HfTa2N4H2 (P-3m1) by DFT-PBEsol => modulus of rigidity 84.4 GPa, tensile modulus 201 GPa